RPBE//r²SCAN+rVV10 run on bare Ir(111), reaction aniline → NHPh* + H* (by N-H scission), 1.02 nm² cell (remark: not checked against measurements) finished: ΔE, separated reactants → adsorbed products = 0.33 eV
r²SCAN+rVV10//rev-vdW-DF2 run on the reaction BH2F* → BHF* + H* on Mo(111) (remark: not checked against measurements) finished: surface reaction energy ΔE, each adsorbate in its own cell = -0.21 eV